When FrAg3S2 (P-3m1) is calculated with DFT-PBEsol, the calculated smallest valence-to-conduction band gap at the same k-point is 2.175 eV.

We ran hybrid DFT (HSE06) on pyrochlore Y2Hf2O7 (Fd-3m) and found that its calculated smallest valence-to-conduction band gap at the same k-point is 4.799 eV.

We ran DFT (r2SCAN) on Ca2SnGeP4 (I-4) and found that its calculated smallest valence-to-conduction band gap at the same k-point is 1.876 eV.

When gamma-InSe (R3m) (+3% shear, axes [1-100] and [0001]) is calculated with DD-RSH-CAM, the calculated smallest valence-to-conduction band gap at the same k-point is 1.471 eV. Experimentally, unstrained InSe (rhombohedral, R3m) has a smallest direct gap of 1.35 eV.

We ran hybrid DFT (HSE06) on Zn2SnSiBiAs3 (P1) and found that its calculated smallest valence-to-conduction band gap at the same k-point is 0.650 eV.

We ran LC-ωPBE on MgCu2HfTe4 (I-42m) and found that its calculated smallest valence-to-conduction band gap at the same k-point is 6.345 eV.

When LiCd2GaSe4 (I-4) is calculated with hybrid DFT (HSE06), the calculated smallest valence-to-conduction band gap at the same k-point is 2.236 eV.

We ran optB88-vdW on HfPt2S6 (C2/m) and found that its calculated smallest valence-to-conduction band gap at the same k-point is 1.213 eV.

When ordered Sn0.5Ge0.5O2 (Cmmm) (+3% biaxial strain in (001), no Poisson relaxation) is calculated with evGW@r²SCAN, the calculated smallest valence-to-conduction band gap at the same k-point is 2.934 eV.

We ran DSH on HfPb2GeO8 (Immm) and found that its calculated smallest valence-to-conduction band gap at the same k-point is 2.621 eV.

When SiC (Imm2) (at p = 2 GPa) is calculated with GFN1-xTB (tight binding), the calculated smallest valence-to-conduction band gap at the same k-point is 2.043 eV. Measurements on SiC (3C, F-43m) at ambient pressure find a smallest direct gap of 6.0 eV (298 K).

When Lu2C3N6 (R-3c) is calculated with DFT-PBEsol, the calculated smallest valence-to-conduction band gap at the same k-point is 4.033 eV.